DFT results

1. 4-atom Ta cluster on the β-Si3N4(10-10) surface terminated by 4.5 NH2 and 4.5 NH per nm², no reaction with the surface: HSE06+D3(BJ)//r2SCAN+rVV10 (remark: the same calculation in r2SCAN+rVV10 missed its lab check; may include a change of the surface itself; rests on an intact structure that is metastable against reacting with the surface; the flat form isn't level) ΔE(upright or heaped − flat-lying) -1.30 eV
2. Zn_4 cluster on the clean wurtzite ZnO(10-10) surface, no reaction with the surface: HSE06+D3(BJ)//r2SCAN+rVV10 (remark: the same calculation in r2SCAN+rVV10 missed its lab check; the flat form isn't level) ΔE(upright or heaped − flat-lying) -0.12 eV
3. Mg_6 on the (101) surface of α-cristobalite SiO2 bearing 4.9 F atoms per nm², no reaction with the surface: HSE06+D3(BJ)//r2SCAN+rVV10 (remark: the same calculation in r2SCAN+rVV10 missed its lab check; the flat form isn't level) ΔE(upright or heaped − flat-lying) -0.55 eV